Simulation summary

Compound & Case & Theory & Remark & Arrhenius activation energy E$_a$ with the adsorbed state as initial state, T = 250 °C [eV] & log10 k$_{fwd}$ (k$_{fwd}$ in s⁻¹, adsorbed reactant) at 250 °C \\
\hline
methylated amorphous SiO$_2$ with 2.8 Si-CH$_3$/nm² and 1.4 OH/nm² (model of SiOCH) & reaction O-H* + Al(iBu)3 → O-Al(iBu)2* + isobutane (Al(iBu)3 = triisobutylaluminium), 1.45 nm² surface unit cell, gas-phase pressure of 10 Pa & transition-state theory on rev-vdW-DF2//r2SCAN+rVV10 & this method missed its lab check on sticking probabilities; crowded by its periodic images; one patch of a glass that a learned potential made; the slab may have a lower form & 0.18 & 11.3 \\